Simulation summary

compound	system	functional	remark	nuclear quadrupole coupling constant C_Q of ⁶⁷Zn [MHz]
amorphous In-Zn oxide (In:Zn = 1:5)	Zn atom (bonded to 3 O and 1 H; to 4 O without the defect; 1.68 Å from the defect) at an O vacancy with one H 4.0 Å away (charge -1; as H on metal; the missing O was bonded to 4 Zn; the metals nearest to the vacant site are In at 1.9 Å, Zn at 2.0 Å, Zn at 2.0 Å, Zn at 2.0 Å and In at 3.2 Å)	HSE06 on r2SCAN geometries	such values missed their lab check; a learned potential made the glass; it may ionize in a larger cell; metals trap two of the electrons, and in HSE06 such forms are almost never as stable as charge +1	13.6